Computed values

Q: What does DD-RSH-CAM with spin-orbit coupling give for Ca1 Si1 Sr1 (Pnma)?
A: The calculated Eg^dir − Eg (DD-RSH-CAM) is 0.02 eV.

Q: What does r²SCAN give for Ca5 Ge3 Y1 (Pnma)?
A: The crystal density is 3.37 g/cm^3, the E_hull (compound itself excluded from the hull) is 51 meV per atom, the atomization energy per atom is 3.60 eV/atom and the density of states at the Fermi level is 0.26 per eV per atom.

Q: What does G0W0 with the Bethe-Salpeter equation (from r2SCAN) give for Al5 Ga1 In5 S17 Sc1 Te1 (P1)?
A: The calculated G0W0+BSE optical gap is 3.25 eV, the lowest G₀W₀-BSE excitation energy at Q = 0 is 3.27 eV and the calculated excitonic binding energy entering the optical bandgap is 0.31 eV.

Task: estimate the r²SCAN result for the (0001) surface plane of skippenite (Bi2TeSe2).
Answer: γ_surf 0.04 J/m²

Task: estimate the r²SCAN result for Mg1 Pd4 (P213).
Answer: volume per atom 15.2 Å³ per atom

Task: estimate the the study of doping limits (r2SCAN, against HSE06's band edges) result for O6 Sn2 Zr1 (Pbcn).
Answer: EC − EF at the n-type doping limit -0.59 eV

Task: estimate the r2SCAN+U result for Ga1 La2 Ni1 O6 (P21/c).
Answer: net magnetic moment μ 0.10 μB per atom

Task: estimate the r2SCAN+rVV10 result for NOF (P212121).
Answer: volume per atom 13.4 Å³ per atom

Task: estimate the r²SCAN result for Ag8 O27 Ru8 (P-1).
Answer: bulk modulus 69 GPa

Task: estimate the HSE result for As2 Os1 Pt2 Sb2 Te2 (Pbca).
Answer: calculated smallest valence-to-conduction band separation at the same k-point 0.67 eV and calculated fundamental gap including spin–orbit effects 0.33 eV

Q: What does HSE give for Bi5 Cl4 I4 La3 O8 (Pmm2)?
A: The calculated bandgap is 2.35 eV.

Q: What does r²SCAN give for YCu3S3 (R-3)?
A: The formation energy per atom is -1.01 eV/atom.

Q: What does r2SCAN+rVV10 give for Cl1 O2 V1 (P4/n)?
A: The bulk modulus is 38 GPa.

Task: estimate the r²SCAN result for Al3 Co1 Ti2 (P4/mmm).
Answer: net magnetic moment μ 0.00 μB per atom

Q: What does r²SCAN give for cubic Laves phase LaAl2 (Fd-3m)?
A: The volume per atom is 22.4 Å³ per atom.

Task: estimate the r2SCAN+rVV10 result for Ge1 Pt1 S1 (P213).
Answer: formation energy per atom -0.67 eV/atom